Computed values

We ran DFT-HSE06 on ScTaO4 (I41md, tetragonal) and found that its computed band gap is 4.81 eV.

When BaHgIn3 (I-4m2) is calculated with DFT (LDA), the computed band gap is 0.00 eV.